unsaturated bond on Si coordinated by two Si atoms and one O atom close to where the HfO2/SiO2 film meets the Si(001) surface (model 2), 0.5 Å into the Si from interface 1, the upper (001) face of Si against SiO2, total charge -1, reaction: Si-H + H in a bond of the channel → bare Si + H2 | DFT (r2SCAN) (remark: one path at one site in one model; the bonds that change differ from those named; an end point may not be fully relaxed; the products have a lower arrangement; the same calculation in HSE06 missed its lab check) | energy of the final state relative to the neutral dangling bond alone, H2 in the gas and an electron at the conduction edge of Si: 0.13 eV